DFT results

When Rh3NiAl6 (Amm2) is calculated with vdW-DF-C09, the density of states N(E) averaged over approximately E_F ± 0.2 eV is 0.444 states/eV per atom.
We ran r²SCAN on Ta₅C₃P₂ (R3̄m) (-3% uniaxial strain parallel to [0001]) and found that its density of states N(E) averaged over approximately E_F ± 0.2 eV is 0.301 states/eV per atom, its total energy per atom referenced to zero strain is 12.73 meV/atom and its uniaxial stress (+ tensile, − compressive) is -10.37 GPa.
When V₂ZrS₄Te₂ (P3̄m1) is calculated with PBEsol+SOC, the density of states N(E) averaged over approximately E_F ± 0.2 eV is 0.551 states/eV per atom, the maximum local spin moment is 1.229 Bohr magnetons and the highest atom-resolved orbital moment m_L in absolute value is 0.016 Bohr magnetons.
When TiSe₂ (P4₂/mnm) is calculated with r²SCAN, the density of states N(E) averaged over approximately E_F ± 0.2 eV is 0.131 states/eV per atom.
When Lu₄AsTe₃ (Cmmm) (under 0.5 GPa pressure) is calculated with HSE, the density of states N(E) averaged over approximately E_F ± 0.2 eV is 0.314 states/eV per atom.
We ran GGA-PBEsol on Hg₂RhAl₃ (R3̄m) (under 10 GPa pressure) and found that its density of states N(E) averaged over approximately E_F ± 0.2 eV is 0.271 states/eV per atom, its G_VRH is 47.57 GPa, its Young's modulus (Voigt–Reuss–Hill average) is 129.0 GPa, its C11 is 187.3 GPa, its C12 is 113.9 GPa and its C13 is 111.8 GPa.
We ran DFT-LDA on MoCuAl2 (P4/mmm) (+2.4% biaxial strain in the (100) plane, other dimensions held) and found that its density of states N(E) averaged over approximately E_F ± 0.2 eV is 0.683 states/eV per atom, its average v_F is 3.121 10⁵ m/s, its total energy per atom referenced to zero strain is 16.47 meV/atom and its mean in-plane stress σ_∥ (positive = tensile) is 8.029 GPa.
When MgZrPd2 (P4/mmm) is calculated with HSE03, the density of states N(E) averaged over approximately E_F ± 0.2 eV is 0.499 states/eV per atom, the average v_F is 5.628 10⁵ m/s and the E − E(Fm3̄m) is 29.84 meV/atom.
When Ru4RhNi (P3m1) (at 7.5 GPa) is calculated with HSE, the density of states N(E) averaged over approximately E_F ± 0.2 eV is 0.691 states/eV per atom.
When W₂TaSe₆ (Cm) (constrained to the W₂VSe₆ lattice) is calculated with r2SCAN+D3(BJ), the density of states N(E) averaged over approximately E_F ± 0.2 eV is 0.367 states/eV per atom.
When YLuAu6 (Pmm2) (+1.5% uniaxial strain along [001]) is calculated with optB86b-vdW, the density of states N(E) averaged over approximately E_F ± 0.2 eV is 0.327 states/eV per atom.
When DyNi2Pb (Fm-3m) is calculated with HISS, the density of states N(E) averaged over approximately E_F ± 0.2 eV is 1.476 states/eV per atom, the DOS spin polarization near E_F is -79.76 % and the maximum local spin moment is 5.157 Bohr magnetons.
We ran r²SCAN on WPtS4 (P2/m) and found that its density of states N(E) averaged over approximately E_F ± 0.2 eV is 0.436 states/eV per atom.
We ran GGA-PBEsol on CePt4In (F-43m) and found that its density of states N(E) averaged over approximately E_F ± 0.2 eV is 0.776 states/eV per atom.
We ran GGA-PBEsol on CrNb₂CN₂ (P3̄m1) and found that its density of states N(E) averaged over approximately E_F ± 0.2 eV is 0.344 states/eV per atom, its DOS spin polarization near E_F is -15.84 % and its maximum local spin moment is 2.050 Bohr magnetons.
When TiRh₇ (Fm3̄m) (biaxially strained by -2% in the (110) plane) is calculated with MS-B86bl (remark: doubtful: the k-mesh, or the interpolation on it, may be too coarse), the density of states N(E) averaged over approximately E_F ± 0.2 eV is 0.797 states/eV per atom.